First-principles data

crystal  symmetry  functional  incompressibility [GPa]
CaB2C6  Amm2  r2SCAN+rVV10  144
Sr2Ca2NF5  Immm  r2SCAN+rVV10  69
intermetallic Ca4RhZn3  Pmm2  DFT (r2SCAN)  38
HfMoNi6  P-6m2  DFT (r2SCAN)  225
CoGe2 (cobalt digermanide)  Cmce  DFT (r2SCAN)  145
gadolinium palladium silicide Gd3Pd4Si4  Immm  r2SCAN+rVV10  123
yttrium hafnium nitride Y4HfN4  R-3m  DFT (r2SCAN)  139
AlSiSe3  P-31m  r2SCAN+rVV10  37
Ti2Mn4Al3  I4/mmm  DFT (r2SCAN)  82
MgZr3Tc2  Fd-3m  DFT (r2SCAN)  134
Zn16Si7CO40  Cm  DFT (r2SCAN)  104
gallium bismuth arsenide Ga8BiAs7  F-43m  r2SCAN+rVV10  69